| Compound | Space group | Functional | Remark | CBM depth below vacuum (semi-local functional) [eV] | Ionisation energy I at the semilocal level [eV] |
|---|---|---|---|---|---|
| Nb5 O30 V7 (100) | Pm | r²SCAN+rVV10 | a learned potential puts a cut that couldn't be used 0.18 J/m² lower | 7.24 | 9.05 |
| beta-PbO (100) | - | r²SCAN+rVV10 | - | 2.49 | 4.89 |